DFT results

crystal	symmetry	system	functional	substitution energy [eV]
PtFeHf<sub>4</sub>	#124	point defect Al<sub>Fe</sub>, 1 out of 4	DFT-PBEsol	0.49